| compound | space group | case | functional | remark | result |
|---|---|---|---|---|---|
| hexagonal La2O3 | P-3m1 | Ge on La's site next to N on O's site, charge +1, spin 1/2, on the O site with 4 La at a mean 2.39 Å, about C1 symmetry, nucleus: N with 1 Ge at 1.83 Å and 4 La at 2.61 to 3.26 Å, part of the defect and with the most spin | DFT-HSE06 | this charge is never the stable one | isotropic ¹⁴N hyperfine coupling a 23.7 MHz; axial ¹⁴N hyperfine coupling b (A∥ = a + 2b) 36.4 MHz; net spin on the atom (in its Voronoi cell) 0.831 electrons; net s spin on the atom (in its PAW sphere) 0.019 electrons; net p spin on the atom (in its PAW sphere) 0.518 electrons |
| AlN | - | nearest-neighbor Li$_{\mathrm{Al}}$–Zn$_{\mathrm{Al}}$ pair, charge -1, spin 1, about Cs symmetry, nucleus: N with 3 Al at 1.83 to 1.85 Å and 1 Li at 1.93 Å, 3.41 Å from the atom with the most spin, mean of 2 alike | PBEsol on HSE06 geometries | - | isotropic ¹⁴N hyperfine coupling a 1.81 MHz; axial ¹⁴N hyperfine coupling b (A∥ = a + 2b) 1.83 MHz; quadrupole coupling eQVzz/h of ¹⁴N -0.46 MHz; net spin on the atom (in its Voronoi cell) 0.094 electrons |
| cubic BN | F$\bar{4}$3m | vanadium-on-boron substitution, charge -1, spin 3/2, about C3v symmetry, nucleus: N with 3 B at 1.50 Å and 1 V at 1.85 Å, 1.85 Å from the atom with the most spin | r2SCAN on HSE06 geometries | in a test radical the isotropic part was over 25% off the all-electron value | isotropic ¹⁴N hyperfine coupling a -1.04 MHz; axial ¹⁴N hyperfine coupling b (A∥ = a + 2b) 0.69 MHz |
| wurtzite GaN | P63mc | Zn on Ga's site next to a vacancy of Ga, charge -1, spin 3/2, about C1 symmetry, nucleus: N with 3 Ga at 1.93 Å, 3.6 Å from the atom with the most spin | DD-PBE0 on HSE06 geometries | - | isotropic ¹⁴N hyperfine coupling a 10.8 MHz; axial ¹⁴N hyperfine coupling b (A∥ = a + 2b) 12.2 MHz; quadrupole coupling eQVzz/h of ¹⁴N 3.84 MHz; net spin on the atom (in its Voronoi cell) 0.798 electrons |
| beta-Si$_{3}$N$_{4}$ | - | Ir$_{\mathrm{Si}}$ defect, charge 0, spin 1/2, about Cs symmetry, nucleus: N with 2 Si at 1.69 to 1.71 Å and 1 Ir at 1.97 Å, 1.97 Å from the atom with the most spin, mean of 2 alike | DFT-HSE06 | - | isotropic ¹⁴N hyperfine coupling a 4.72 MHz; axial ¹⁴N hyperfine coupling b (A∥ = a + 2b) 5.11 MHz; quadrupole coupling eQVzz/h of ¹⁴N -2.72 MHz; field-gradient asymmetry η 0.80; net spin on the atom (in its Voronoi cell) 0.093 electrons; net s spin on the atom (in its PAW sphere) 0.002 electrons |
| sinoite (Si$_{2}$N$_{2}$O) | - | nearest-neighbor Al$_{\mathrm{Si}}$–O$_{\mathrm{N}}$ pair, charge +1, spin 1/2, about C1 symmetry, nucleus: N with 2 Si at 1.70 to 1.71 Å and 1 Al at 1.78 Å, 2.87 Å from the atom with the most spin | DFT-HSE06 | - | isotropic ¹⁴N hyperfine coupling a 6.15 MHz; axial ¹⁴N hyperfine coupling b (A∥ = a + 2b) 3.09 MHz; quadrupole coupling eQVzz/h of ¹⁴N -1.41 MHz; field-gradient asymmetry η 0.59; net spin on the atom (in its Voronoi cell) 0.057 electrons; net s spin on the atom (in its PAW sphere) 0.003 electrons |
| InP | - | nearest-neighbor N$_{\mathrm{P}}$–V$_{\mathrm{In}}$ pair, charge -2, spin 1/2, about Cs symmetry, nucleus: N with 3 In at 2.11 to 2.12 Å, part of the defect, 4.65 Å from the atom with the most spin | DFT-HSE06 | - | isotropic ¹⁴N hyperfine coupling a 0.23 MHz; axial ¹⁴N hyperfine coupling b (A∥ = a + 2b) 0.26 MHz; quadrupole coupling eQVzz/h of ¹⁴N -3.71 MHz; field-gradient asymmetry η 0.04; net spin on the atom (in its Voronoi cell) 0.004 electrons; net p spin on the atom (in its PAW sphere) 0.003 electrons |
| MgO | - | nearest-neighbor B$_{\mathrm{Mg}}$–N$_{\mathrm{O}}$ pair, charge +1, spin 1/2, about Cs symmetry, nucleus: N with 1 B at 1.44 Å and 5 Mg at 2.23 to 2.50 Å, part of the defect and with the most spin | DD-PBE0 on HSE06 geometries | this charge is never the stable one | isotropic ¹⁴N hyperfine coupling a 20.7 MHz; axial ¹⁴N hyperfine coupling b (A∥ = a + 2b) 37.5 MHz; quadrupole coupling eQVzz/h of ¹⁴N 5.59 MHz; net spin on the atom (in its Voronoi cell) 0.784 electrons |